monoclinic GeSiC [Cm] by SevenNet-l3i5 (machine-learned potential) (remark: doubtful: it relaxed to a cell whose proportions differ from the given one's by over 8%) → formation energy 0.3 eV/atom
hexagonal SnTi4SiN2 [P-6m2], Cl_N center, 1 in 8 by MACE-MPA-0 (machine-learned potential) → energy of substitution 4.0 eV
hexagonal Ga2Pd4ZrSc [P-6m2], Zr_i^{0} center, 32-atom cell by DFT (r2SCAN) → greatest distance moved by any host atom 1.494 Å
monoclinic Cu2GeTe3 [Cc], Bi_Ge center, 1 in 6 by WC (remark: doubtful: it includes the strain energy of another functional's geometry) → energy of substitution 0.5 eV
TaSi7C8 [R3m] by PET-OMAD-S (machine-learned potential) → bulk modulus B0 209 GPa
orthorhombic Mo3W2V3(100) slab [Immm], 4.6 Å film by AM05 → computed bandgap energy 0.0 eV
tetragonal Ti5Se4(001) slab [I4/m], 3.4 Å film by r2SCAN+SOC (remark: doubtful: it includes the strain energy of another functional's geometry) → γ_surf 1.2 J/m²
rhombohedral Al2PAs [R-3m] by optB88-vdW (remark: doubtful: it includes the strain energy of another functional's geometry) → formation energy -0.3 eV/atom
monoclinic Ga3In4P3As4 [Cm], Sn_In center (next to 3 As and 1 P), 1 in 12 by PET-OMat-S (machine-learned potential) → energy of substitution 0.4 eV
Y4In2O9 [Cm] by TM → computed bandgap energy 2.3 eV
tetragonal Pd4MnTi3 [P4/mmm], Vac_Ti^{0} center (8-fold site), 32-atom cell by DFT-PBEsol → density of electronic states g(E) within roughly 0.4 eV on either side of the Fermi level 0.694 states/eV per atom
tetragonal Al4Mn3 [I4/mmm], Zn_Mn center (8-fold site), 1 in 15 by DFT (r2SCAN) (remark: doubtful: the cells may be in different spin or electronic states, so their differences needn't come from the stated change) → energy of substitution 1.9 eV